Computed values

## gaseous VI⁻, quartet, anion of: vanadium monoiodide
B2GP-PLYP-D3(BJ)//ωB97X-D3(BJ) results
remark: a ground state's spin is unsure
spin-state splitting E_sextet − E_quartet (no ZPE): 0.14 eV

## α-Ga2O3 (R-3c), vacancy on O's site, charge +2, no free-carrier scattering, averaged over directions
r2SCAN + T-matrix and Boltzmann transport results
remark: this method missed its lab check on dopants that give free carriers; the defect's scattering is probably a little low; the change in the bonds probably reaches beyond the atoms calculated; a lower structure may have been missed; this charge state may not be the stable one
k_L (300 K, defect conc. 1e17 cm⁻³): 16.3 W m⁻¹ K⁻¹
κ_L at room temperature with 1 × 10¹⁸ defects/cm³: 16.3 W m⁻¹ K⁻¹
κ_L at room temperature with 1 × 10¹⁹ defects/cm³: 16.0 W m⁻¹ K⁻¹
κ_latt(300 K) at a defect concentration of 1×10²⁰ cm⁻³: 14.0 W m⁻¹ K⁻¹
lattice thermal conductivity κ_L (300 K, 1e21 defects/cm³): 7.93 W m⁻¹ K⁻¹